Computed values

Compound & Space group & System & Functional & Remark & Result \\
\hline
ZrSi₅C₆ & #156 & - & DFT-PBE & - & hole mass (harmonic mean over directions) 0.298 m_e \\
ilmenite-type zinc metastannate & #148 & - & DFT-PBE & - & hole mass (harmonic mean over directions) 2.889 m_e \\
Ba₅P₄ & #62 & -0.8% [001] uniaxial strain & DFT-PBE & - & hole mass (harmonic mean over directions) 0.612 m_e \\
AlGa₂BN₄ & #6 & - & mBJ & - & hole mass (harmonic mean over directions) 0.723 m_e \\
Al₂YSc₃N₆ & #8 & - & DFT-r2SCAN & - & hole mass (harmonic mean over directions) 0.664 m_e \\
In2GaAlO6 & Cm & -2.4% biaxial strain in the (100) plane & mBJ & doubtful & hole mass (harmonic mean over directions) 1.895 m_e \\
ScRbO₂ & #194 & -3% (0001) biaxial strain & DFT-PBE & - & hole mass (harmonic mean over directions) 1.241 m_e; energy relative to the unstrained cell 23.61 meV/atom; mean in-plane stress, positive in tension -8.603 GPa \\
AlGa3O6 & R3 & -1.5% biaxial strain in the (0001) plane & DFT (LDA) & - & hole mass (harmonic mean over directions) 1.359 m_e; energy relative to the unstrained cell 6.725 meV/atom; mean in-plane stress, positive in tension -7.915 GPa \\
HfSi₅N₈ & #6 & - & GFN1-xTB (tight binding) & - & hole mass (harmonic mean over directions) 2.491 m_e; shear modulus (Hill average) 54.58 GPa; Young's modulus (Hill average) 147.3 GPa; Poisson's ratio (Hill average) 0.349; longitudinal speed of sound in a polycrystal 7.450 km/s \\
Bi₄Sb₂Te₉ & - & two-dimensional crystal & DFT-PBE & - & hole mass (harmonic mean over directions) 0.574 m_e \\
SnGeS₄ & #82 & +1.6% [100] uniaxial strain & DFT-PBEsol & - & hole mass (harmonic mean over directions) 0.574 m_e; energy relative to the unstrained cell 0.183 meV/atom; uniaxial stress, positive in tension 0.228 GPa \\
Mn₂La₂O₇ & #227 & keeping the Y₂Mn₂O₇ lattice & r2SCAN+rVV10 & - & hole mass (harmonic mean over directions) 2.132 m_e; largest spin moment on one atom 2.462 μB \\